First-principles data

Mg4NiCu2 (R-3m), (0001) surface, 21.0 Å film by OFR2 => calculated band gap 0.00 eV
c-BAs (110) surface, 22.0-Å-thick slab by HSE06@PBE => calculated band gap 1.04 eV [lab value: BAs (cubic, F-43m): band gap = 2.1 eV (single crystal, (110) face, approximate, interior of cleaved surface, p-type, possible tip-induced band bending, scanning tunnelling spectroscopy)]
Ba₂TaS₂Se₂ (100) surface (I4/mmm), 7.2-Å-thick slab by PBEsol => calculated band gap 0.00 eV
Cu₂CdO₄ (Fd3̄m) by PBEsol+DMFT (remark: doubtful: the run may have ended in a false, metastable or unconverged electronic or spin state) => calculated band gap 0.00 eV
Ta₂InSe₂S₂ (Imm2) by HSE06 => calculated band gap 0.00 eV
Y2Zn6Ge3 (P-62m), (10-10) surface, 12.9 Å film by HSE06 => calculated band gap 0.00 eV
ScHfIr2 (P4/mmm), (110) surface, 8.8 Å film by r2SCAN+SOC => calculated band gap 0.00 eV
Rb₄K₂AsP (C2/m) by HSE06 => calculated band gap 0.54 eV
MnSi2, (001) film, about 15 Å thick, with Sn for the outermost Si by HSE06 => calculated band gap 0.00 eV
Rb₃Mn₂Br₇ (001) surface (I4/mmm), 13.6-Å-thick slab by HISS (remark: not the ground state) => calculated band gap 3.88 eV
Rb2Al2As2O (P-1) by CAM-B3LYP => calculated band gap 5.19 eV
Ca₃Mg₃In₂Ga (101̄0) surface (P6̄2m), 13.7-Å-thick slab by HSE12 => calculated band gap 0.00 eV